Computed values

Compound; Space group; Functional; Result
Sr3Ga2Ge3; Cmcm; r2SCAN; resistivity times mean free path along worst axis 113 ×10⁻¹⁶ Ω m²
Ir₄Sc₃Y; P4/mmm; r2SCAN; resistivity times mean free path along worst axis 27.5 ×10⁻¹⁶ Ω m²
Au₇Cu₅Y; Imm2; r2SCAN; resistivity times mean free path along worst axis 17.7 ×10⁻¹⁶ Ω m²
Pd₃ZnAg₄O₈; C2/m; r2SCAN; "resistivity times mean free path along worst axis 53.5 ×10⁻¹⁶ Ω m²; spin polarisation of current -19 %"
NiNbP₂; P6₃/mmc; r2SCAN; resistivity times mean free path along worst axis 20.7 ×10⁻¹⁶ Ω m²
FeMoP; Pnma; r2SCAN; resistivity times mean free path along worst axis 45.9 ×10⁻¹⁶ Ω m²
GaAgSr₃; Cmcm; r2SCAN+rVV10; resistivity times mean free path along worst axis 30.6 ×10⁻¹⁶ Ω m²
Zn₂CoZr₆; P6̄2m; r2SCAN; resistivity times mean free path along worst axis 27.5 ×10⁻¹⁶ Ω m²
BiAg₅Pd₆; Immm; r2SCAN; resistivity times mean free path along worst axis 19.7 ×10⁻¹⁶ Ω m²
Ni₃As; I4̄; r2SCAN; resistivity times mean free path along worst axis 32.2 ×10⁻¹⁶ Ω m²
Mg2PdIn; P4/mmm; r2SCAN; resistivity times mean free path along worst axis 13.1 ×10⁻¹⁶ Ω m²
Ge₅Te₆; C2/m; r2SCAN+rVV10; resistivity times mean free path along worst axis 21.8 ×10⁻¹⁶ Ω m²